Q: What does RPA+rSE@PBEsol//r2SCAN+rVV10 give for acetic acid adsorbed on hydroxylated monoclinic HfO2(-111), with 2.3 terminal OH, 2.3 bridging OH and 2.3 H2O per nm² (undissociated, 0.76 molecules/nm²) (remark: not checked against measurements; at best metastable, as a reacted form is lower in r2SCAN+rVV10)?
A: The adsorption energy (negative if bound) is -1.39 eV.

Task: estimate the r2SCAN+rVV10//rev-vdW-DF2 result for the RuO₄ adsorbate on Ru(10-11) (remark: the same calculation in rev-vdW-DF2 missed its lab check; some starts fell apart, so it may be short-lived).
Answer: adsorption energy E_ads (negative = bound) -7.02 eV and formation energy (reference species: Ru(s), H₂O(g), H₂(g)) 0.17 eV

Task: estimate the r2SCAN+rVV10//rev-vdW-DF2 result for CH₃OH on Al-terminated Al₃Ta(110) (remark: the same calculation in rev-vdW-DF2 missed its lab check).
Answer: adsorption energy E_ads (negative = bound) -0.83 eV and formation energy taking CH₄(g), H₂O(g) and H₂(g) as reference states 0.45 eV

Q: What does HSE06-D3//r2SCAN+rVV10 give for CO/a-SiO₂ with 4.1 surface Si-CH₃ groups per nm² (undissociated, 0.69 molecules/nm²) (remark: not checked against measurements; one small patch, and a learned potential made the glass)?
A: The adsorption energy (negative if bound) is -0.25 eV.